Calculated properties

densified glassy SiO2 with a single Al interstitial, charge +3, Fermi level at mid-gap, mean over cells' lowest sites by r2SCAN (remark: not checked against measurements; the glass is a bond-switching model) → solution energy (against bulk Al) 3.11 eV, solution energy (against a free Al atom) -0.48 eV
gas-phase reaction Zr(OiPr)4 → ZrH(OiPr)3 + Me2CO by ωB97M(2)//ωB97M-V (remark: not checked against measurements; the saddle lies below the separated products) → activation enthalpy at 298 K (one step) 185.8 kJ/mol
amorphous SiO2 with 4.1×10¹⁴ OH/cm², reaction O-H* + MoO2Cl2 → O-MoO2Cl* + HCl at a full inhibitor layer of pinacolborane (bound by HBpin + H* → BC6H12O2* + H2; 2.8 per nm²), less one molecule per cell,, 1.45 nm² cell, gas at 10 Pa by transition-state theory on r²SCAN+rVV10 (remark: not checked against measurements; one patch of a glass that a learned potential made; the slab has a lower form; with estimated vibrations) → log10 of the rate constant of desorption of the gaseous product in s⁻¹ (400 °C) 12.9, log10 of the reaction probability per collision (400 °C) -5.0
clean W(110) surface, reaction [CH2O]* + Hf(NMe2)4 → NMe2* + [CH2O]Hf(NMe2)3* (Hf(NMe2)4 = tetrakis(dimethylamido)hafnium) at a full inhibitor layer of trimethoxy(propyl)silane (bound by Si(nPr)(OMe)3 → SiC5H13O2* + CH2O* + ½ H2; 2.0 per nm²), 1.48 nm² cell by r²SCAN+rVV10 (remark: an unconfirmed saddle) → reacting Hf-O distance at the transition state 2.02 Å, reacting Hf-N distance at the transition state 3.07 Å, reacting N-W distance at the transition state 2.12 Å
Rh (Fm-3m), cleavage through a sheet of Be on Rh sites in the (111) plane, 4.0 Be per nm² or 1 per 4 primitive cells of the plane, neutral cell, cut between atomic planes 2.19 Å apart, with Be on the relaxed surface after cleaving by r2SCAN → Bader charge of Be 1.38 e, shortest Be-Rh distance 2.431 Å, height of Be above the outermost host atom -0.24 Å
isolated H2O molecule on unsupported graphene with a V6 pore (one hexagon removed) lined by 6 N atoms in place of C, dissociated and chemisorbed by rev-vdW-DF2 on r²SCAN+rVV10 geometries (remark: one such state, which may not be the lowest; the spin state depends on the k-mesh) → net spin moment 0.00 μB
short-circuited TaN(111)/Ga0.67Sc0.33N(0001)/TaN(111) capacitor with a wurtzite film and N-terminated electrodes, 8 cation planes thick, ordered alloy with zigzag chains of the rarer cation, rock-salt TaN strained to fit the film, abrupt single-domain model by PBEsol on r²SCAN+rVV10 geometries (remark: the same calculation in HSE06 missed its lab check; the electrode is strained by up to 6.5%; an electrode reconstructed) → electron barrier (interface that the polarization points away from) 1.33 eV, electron barrier (interface that the polarization points toward) 1.01 eV, hole barrier (interface that the polarization points away from) 1.69 eV, hole barrier (interface that the polarization points toward) 2.01 eV
the reaction Rh(Me-amd)(CO)* → Rh(CO)* + Me-amd* on Al/Rh-terminated RhAl(110), Me-amd: N,N'-dimethylacetamidinate by rev-vdW-DF2 → Rh-N distance in the transition state (breaking bond) 2.98 Å, magnitude of the transition state's imaginary frequency (rigid slab) 61 cm-1, net Bader charge on the adsorbate in the transition state -1.59 e, zero-point correction to the forward barrier -0.04 eV
PF3 adsorbed on Mo/N-terminated β-Mo2N(001) by optB88-vdW//rev-vdW-DF2 (remark: the same calculation in rev-vdW-DF2 missed its lab check; some starts fell apart, so it may be short-lived) → adsorption energy (negative if bound) -1.49 eV, formation energy (against HF(g), PH3(g) and H2(g)) -3.03 eV
hydroxylated m-ZrO2(-111) (4.5 bridging OH nm⁻²) after exchange of 3.0 OH nm⁻² for Cl, 1.33 nm² cell by rev-vdW-DF2//r²SCAN+rVV10 → shift of the vacuum level from the unmodified surface (against the potential deep in the slab) 1.01 eV
Ga-Zn-O in the amorphous phase (Ga:Zn at. ratio 5:1), H atom (neighbours Ga at 1.66 Å (which has 3 O), Ga at 1.78 Å (4 O); nearest O at 2.56 and 2.57 Å) at an O vacancy holding one H (charge 0; as H on metal; the missing O was bonded to 3 Ga; nearest metals Ga at 1.7 Å, Ga at 1.8 Å, Ga at 2.4 Å, Ga at 3.4 Å and Ga at 3.7 Å) by r2SCAN (remark: a learned potential made the glass; this form is never the stable one in HSE06) → net s spin on the atom (in its PAW sphere) 0.001 electrons
the gas-phase reaction ZrCl3(NHtBu) → ZrCl3(NH2) + Me2C=CH2 by ωB97M(2)//PBE0-D3(BJ) (remark: not checked against measurements) → reaction enthalpy at 298 K 83.5 kJ/mol
B32 LiGa, r2SCAN structure by LAK + Boltzmann transport with a constant mean free path (remark: the same calculation in r2SCAN missed its lab check; may not be converged) → ordinary weak-field Hall coefficient at 295 K (negative if electron-like) 7.99 ×10⁻¹⁰ m³/C
gaseous RhF4⁻, triplet, anion of: rhodium tetrafluoride by B2GP-PLYP-D3(BJ)//ωB97X-D3(BJ) (remark: the singlet is spin-contaminated, so the true gap is probably about twice this) → electronic energy of the singlet relative to the triplet 0.53 eV
Ti in place of one Pt atom 2.3 Å below the Pt(111) surface by r²SCAN+rVV10 on rescaled rev-vdW-DF2 geometries (remark: the same calculation in rev-vdW-DF2 missed its lab check on pure metals) → substitution energy (Ti taken from solid Ti, Pt returned to solid Pt) -4.54 eV, segregation energy (from the like site 4.6 Å deep, negative if this site is favored) -0.24 eV
gaseous SiMe2(SiMe3), name: dimethyl(trimethylsilyl)silicon by ωB97M-V without VV10//ωB97X-D3(BJ) (remark: not checked against measurements) → mean static electronic polarizability 18.8 Å³